Calculated properties

Crystal & Space group & Case & Functional & Remark & Result \\
\hline
the reaction Ir(CH3C(O)CHC(CH2)O)(CO)2* → Ir(CO)2* + CH3C(O)CHC(CH2)O* on Ir(100) & - & - & r2SCAN+rVV10//rev-vdW-DF2 & this method puts whole depositions too far uphill & reaction energy at infinite separation of the adsorbed species -0.35 eV \\
amorphous In-Ga-Zn oxide (In:Ga:Zn = 10:1:1) & - & In atom (bonded to 5 O at 2.06 to 2.25 Å), defect-free, quenched sample 6 & HSE06 on r2SCAN geometries & such values missed their lab check, which had only other elements; a learned potential made the glass & quadrupole coupling constant C_Q of ¹¹⁵In -234 MHz \\
cubic titanium mononitride & No. 225 & vacancy-assisted Be migration, substitutional on the Ti site, paired with a Ti vacancy, chemical potentials limited by the elemental phases or spontaneous vacancy formation, competing compounds neglected & r2SCAN meta-GGA & this method missed its lab check; diffusion in real samples may be far faster & activation energy for diffusion including vacancy formation in the titanium-rich limit 5.16 eV; activation energy for diffusion including vacancy formation in the nitrogen-rich limit 2.95 eV \\
P63mc 4H-SiC with 6.25% Mn occupancy of the C sublattice (3.0×10²¹ cm⁻³) & - & supercell with periodic neutral dopants, hexagonal site, 4 nearest-neighbour Si, lattice vectors of the undoped host (r2SCAN), site symmetry m, scalar-relativistic (no SOC) & LAK on r2SCAN geometries & not checked against measurements; another form is close in energy, and other methods may prefer it & net magnetic moment per dopant 1 Bohr magnetons; atom-resolved magnetic moment M(Mn) 1.31 Bohr magnetons; magnetic moment on the neighbours of Mn -0.13 Bohr magnetons \\
4H-silicon carbide & - & vacancy–Al complex (VSi–AlSi), at the h site of Si and the k site of Si, spin moment 3 μB in charge state -2 and 2 μB in charge state -3 & HSE06 hybrid DFT & the spin is unsure; the pair isn't bound at some charges; such barriers missed their lab check, and real ones can be far lower & E_b (Marcus), electron capture, q = -2 0.00 eV \\
the second transition state in the aqueous cleavage of the Si-O bond of Si(OH)3-OH by acid hydrolysis with H3O⁺ & - & 1 further explicit water, etchant at 1 mol/L, associative path; at this point: Si-O breaks and H transfer & ωB97M-V/SMD//B3LYP-D4 & - & Wiberg bond order (WBO) of the silicon–oxygen bond to the leaving group 0.19; IAO net charge q(Si) of the central atom 1.94 e; IAO partial charge of the leaving oxygen atom -0.72 e \\
reactant complex (RC) of the protolysis Rh(NH₂)Cl₂(g) + NH₃(g) → Rh(NH₂)₂Cl(g) + HCl(g) & - & S = 1 & r2SCAN-D4//ωB97X-D3(BJ) & not checked against measurements & H(298 K) − ΣH(free reactants, 298 K) -157.4 kJ/mol \\
monoclinic hafnium dioxide & - & Zr–Ti complex (ZrHf–TiHf), charge -2, spin 1, about C1 symmetry, nucleus: Zr with 7 O at 1.96 to 2.31 Å, part of the defect, 3.91 Å from the atom with the most spin & DD-PBE0 on HSE06 geometries & - & Voronoi spin population of the atom 0.023 electrons \\
SiMe4 adsorbed on hydroxylated bixbyite In2O3(111), with 3.4 bridging OH per nm² & - & molecularly adsorbed at 0.56 per nm² & r2SCAN+rVV10 & not checked against measurements & electronic adsorption energy ΔE_ads, exothermic negative -0.60 eV \\
gaseous Co(cyclo[C(CH2CH2)CHCHCHCH])(EtCp) & - & - & ωB97X-D3(BJ) & a species has a lower, rearranged form & total dipole moment 0.53 D \\
Mg_Si substitutional defect at the (113) twin boundary in C54-type TiSi₂ & - & boundary solute density of one atom per 0.72 nm², a, b and c assigned from shortest to longest axis & GGA-PBEsol & not checked against measurements; the fracture surfaces are metastable & Rice-Wang change in work of separation per solute atom, solute at its most stable site on either fracture surface (negative if embrittling) -0.25 eV \\
cubic rhodium aluminide & No. 221 & Ga-for-Rh substitution (GaRh) & PBEsol on r2SCAN geometries & not checked against measurements & defect formation energy of dissolved Ga, chemical potentials fixed by bulk Ga and bulk Rh 3.13 eV \\
tetragonal (P42/nmc) ZrO2 with Ba on 3.12% of the cation sites and W on 3.12% of the cation sites & - & stress-free, one quasi-random Zr30BaWO64 cell & HSE06 on r2SCAN+rVV10 geometries & not checked against measurements & calculated E_gap (counting any defect levels) 4.31 eV \\
gaseous PCl2(SMe) & - & name: dichloro(methanethiolato)phosphine & binary-encounter-Bethe (BEB) theory on G0W0 levels//ωB97X-D3(BJ) & not checked against measurements & electron-impact total ionization cross section (TICS) at 70 eV 17.3 Å²; electron-impact total ionization cross section (TICS) at 100 eV 16.4 Å²; electron-impact total ionization cross section (TICS) at 200 eV 12.4 Å²; electron-impact total ionization cross section (TICS) at 500 eV 7.02 Å²; electron-impact total ionization cross section (TICS) at 1000 eV 4.18 Å² \\
excess Be atom in non-crystalline Si₃N₄ & - & q = 0 e, averaged over the simulation cells & r2SCAN meta-GGA & a learned potential made the glass & E_strain of the glass (transition state of migration) 4.34 eV \\
gaseous MgCp(tBu) & - & name: (tert-butyl)(cyclopentadienyl)magnesium & PBE0-D3(BJ)//ωB97X-D3(BJ) & not checked against measurements & vertical ionization energy 7.57 eV; adiabatic ionization energy 6.79 eV \\